{"formula": "InAl2As3", "sg": "Imm2", "case": "at the lattice parameters of InAl2P3", "xc": "DFT-PBEsol", "remark": "without LO-TO splitting", "highest phonon wavenumber at q = 0 (without LO–TO splitting) [1/cm]": 408}